Computed values

Crystal & Space group & System & Theory & Remark & Density of states within about 0.2 eV of the Fermi level [states/eV per atom] & Spin polarisation near the Fermi level [%] \\
\hline
CoMnB2 & #26 & (010) surface plane, 11.9 Å film & HSE06 & doubtful: the cells may be in different spin or electronic states, so their differences needn't come from the stated change & 0.123 & 65.46 \\